We ran HSE06 on r2SCAN geometries on an O atom (bonded to 1 Ga and 3 Zn at 1.87 to 2.23 Å) in amorphous Ga-Zn oxide (Ga:Zn = 1:1) (defect-free, quenched sample 3) (remark: such values missed their lab check; a learned potential made the glass) and found that its C_Q(¹⁷O) is -2.57 MHz.

We ran hybrid DFT (HSE06) on an O dangling bond (backed by one Si) near the interface of SiO2 on 3C-SiC(001) (z = 3.6 Å into amorphous SiO2, with z = 0 at interface 1) (remark: one site in one model; its depth differs with its charge) and found that its net magnetic moment (spin only) in charge state -1 is 0.00 Bohr magnetons, its length of the shortest bond formed by the O atom, with Si, charge state -1 is 1.591 angstrom and its intrinsic atomic orbital (IAO) partial charge of O in charge state -1 is -0.97 e.

We ran r2SCAN-D4//ωB97X-D3(BJ) on the gas-phase ion-pair formation e⁻ + BMe2(SiMe3) → BMe(SiMe3)⁺ + CH3⁻ + e⁻ (remark: not checked against measurements) and found that its thermodynamic threshold energy at 0 K is 10.10 eV.

When interstitial oxygen in amorphous indium gallium zinc oxide (In:Ga:Zn = 10:1:1) (site hosting a peroxo group at defect charge 0, one O having In neighbors at 2.23 and 2.25 Å, its partner Zn at 1.97 Å and In at 2.26 and 2.41 Å) is calculated with DFT (r2SCAN) (remark: a learned potential made the glass; not checked against measurements, and a related check on crystals missed; a single hole may be bound too weakly; one site in one model), the trap depth E_c − E_t (-1/-2) is 0.44 eV and the trap level E_t − E_v (-1/-2) is 0.59 eV.

We ran r2SCAN ΔSCF on Ga on Al's site next to Si on Al's site in wurtzite AlN (P63mc) (charge +1, atom: Ga with 4 N at 1.93 to 2.00 Å, part of the defect) (remark: such values missed their lab check, which had only other elements) and found that its Ga 2p core-level binding energy shift relative to substitutional Ga on the Al site in charge state 0 is 0.60 eV, its initial-state Ga 2p binding-energy shift with respect to the Ga_Al defect with charge 0 is 0.61 eV and its final-state component of the Ga 2p CLS (vs. Ga_Al with q = 0) is -0.01 eV.

We ran transition-state theory on RPBE//r2SCAN+rVV10 on the etch step (*N)3Si(NH2) + HF(g) + NH3(g) → (*N)3SiF + NH3(g) + NH3(g) (HF replacing NH2, with NH3 as the proton's relay) on amorphous Si3N4 with 4.3 NH2 and 4.3 NH per nm² (at the Si that starts bonded to N at 1.73, N at 1.73, N at 1.79 and N at 1.79 Å, whose 1.73 Å bond breaks, 1.16 nm² cell) (remark: r2SCAN+rVV10 missed its lab check on barriers; a proton is already shared or passed in the adsorbed state; its edge-sharing tetrahedra may be unusually reactive; one patch of a glass that a learned potential made; one site of one small amorphous model; the surface is metastable, as it has a lower form; this method's largest rise lies between other states) and found that its log10 of the rate constant in s⁻¹ for reaction from the adsorbed state at 25 °C is -5.0, its log10 of the rate constant in s⁻¹ for reaction from the adsorbed state at 250 °C is 2.7 and its log10 of the rate constant in s⁻¹ for reaction from the adsorbed state at 600 °C is 6.8.

We ran DFT (r2SCAN) on N diffusion along the coincidence interface of Cu(111) with N-terminated wurtzite AlN(000-1) (matched at 13:9 surface cells, rotated by 13.9°, AlN strained by -2.2% and -2.2%) (remark: this method missed its lab check; an idealized interface; the cell's two interfaces act on each other across the thin layer) and found that its ΔE for moving the solute from its most stable bulk Cu site to the segregation site (negative = downhill) is -0.55 eV.

When a surface O atom (bonded to 3 Hf, and to O of the adsorbate; 0.7 Å below the adsorbate-free surface's top heavy atom) beside adsorbed atomic O on bare monoclinic-phase HfO2 (-111) substrate (surface coverage 0.76 nm⁻²) is calculated with PBEsol ΔSCF on r2SCAN+rVV10 geometries (remark: its lab check passed, but had no case like this; less sure, as electrons probably drifted into a level that the hole pulls down), the O 1s core-level binding energy (CLBE, from the surface's pre-adsorption vacuum level, aligned to one measured peak) is 538.02 eV and the O 1s CLS relative to the substrate component is 2.37 eV.

When SiMe3Cl adsorbed on fluorinated α-Al2O3(1-102), with 8.2 terminal F and 8.2 bridging F per nm² (non-dissociative adsorption, θ = 0.82 nm⁻²) is calculated with r2SCAN+rVV10 (remark: the surface is metastable, as it has a lower form; a bond of the surface opens), the deformation energy of the surface is 1.01 eV, the deformation energy of the adsorbate is 0.22 eV, the adsorbate-slab interaction energy, excluding deformation energies is -2.45 eV and the change in nonlocal dispersion energy on adsorption is -0.31 eV.

We ran r2SCAN with a full core hole on the O atom (of those within 4 Å) whose 1s level changes most at an O vacancy (charge +2) in amorphous InGaZnO4 with a low mass density of 5.53 g cm⁻³ (remark: such values missed their lab check; a learned potential made the glass; some sites include a lasting rearrangement of the glass) and found that its average defect-induced shift in the oxygen K-edge absorption onset over 33 sites, each referenced to the same atom without the defect is -0.19 eV, its lowest value over 33 sites of the oxygen K-edge X-ray absorption onset shift, referenced to the same atom without the defect is -1.40 eV, its O K-edge XANES onset shift vs. the same atom without the defect (max of 33 sites) is 0.72 eV, its 1σ scatter of the energy shift of the O K-edge XAS onset over 33 sites is 0.51 eV, its O K-edge onset shift relative to the same atom without the defect, averaged over the 3 sites bonded to 1 Ga and 3 Zn is 0.07 eV and its O K-edge onset shift relative to the same atom without the defect, averaged over the 5 sites bonded to 2 In and 1 Ga is -0.30 eV.

When the reaction HF(g) → F(surface) + 1/2 H2(g) on Ru(0001) surface with a (2×2) quarter-monolayer oxygen overlayer at hcp sites and 15.9 subsequently adsorbed fluorine atoms per nm² (in-plane supercell area: 1.01 nm2) is calculated with rev-vdW-DF2//r2SCAN+rVV10 (remark: r2SCAN+rVV10 missed its lab check; a rebuilt layer, which a real surface needn't reach), the mean reaction energy between zero coverage and this coverage is 0.30 eV.

When the first intermediate in the aqueous oxidation of the Si-Ge bond of Si(OH)2-Ge on an edge of a ten-atom cage cut from silicon and capped with H, as on a (100) face, with Si elsewhere (a cluster model of SiGe) by H2O2 (3 further explicit waters, etchant at 1 mol/L, multistep oxidation; at this point: adduct) is calculated with B3LYP-D4/C-PCM, the r(Si–Ge_leaving) is 2.533 angstrom.

We ran hybrid DFT (HSE06) on a Rh_Si center in β-SiC (3C polytype, charge -1, spin 1, about Cs symmetry, nucleus: Si with 4 C at 1.87 to 1.90 Å, 3.08 Å from the atom with the most spin, mean of 2 alike) (remark: the ground state is unsure) and found that its N↑ − N↓ in the atom's Voronoi cell is 0.019 electrons, its site-projected net spin of s character (PAW sphere) is 0.001 electrons, its atomic p spin population ρ_p (PAW sphere) is 0.001 electrons and its atomic d spin population ρ_d (PAW sphere) is 0.004 electrons.

We ran r2SCAN on HSE06 geometries on W on Ge's site in diamond-cubic Ge (Fd-3m) (at the measured lattice, charge 0, spin 1, about Td symmetry) and found that its total net spin on germanium atoms is 0.34 electrons and its total net spin on tungsten atoms is 1.66 electrons.

We ran DFT (r2SCAN) on wurtzite ZnO with substitutional Li on 8.33% of cations, charge-compensated by O vacancies on 4.17% of the O sublattice (stress-free, single Zn44Li4O46 special quasirandom structure, collective polarization reversal through the hexagonal-BN-like intermediate) (remark: not checked against measurements) and found that its ferroelectric switching energy barrier is 91.8 meV per formula unit, its end-point energy difference of the switching path (final minus initial) at fixed dopant arrangement is 16.0 meV per formula unit and its P_sp (half the switching charge along c) is 80.7 μC/cm2.

We ran hybrid DFT (HSE06) on Ni on C's site in C (Fd-3m) (charge -2, spin 1, about C3v symmetry, nucleus: C with 3 C at 1.48 Å and 1 Ni at 1.77 Å, 1.77 Å from the atom with the most spin) and found that its ¹³C isotropic hyperfine parameter a_iso is -6.18 MHz, its anisotropic ¹³C HFC A_aniso (A∥ = A_iso + 2A_aniso) is 0.96 MHz, its N↑ − N↓ in the atom's Voronoi cell is 0.013 electrons, its site-projected net spin of s character (PAW sphere) is -0.002 electrons and its atomic p spin population ρ_p (PAW sphere) is -0.003 electrons.